Calculated properties

La₂Ni₄PdSi₃ (P-4m2) by SevenNet-l3i5 (machine-learned potential) → shear modulus (Hill average) 26.30 GPa, Young's modulus (Hill average) 73.53 GPa, elastic constant C11 157.5 GPa, elastic constant C12 87.50 GPa, elastic constant C13 106.9 GPa, elastic constant C33 164.3 GPa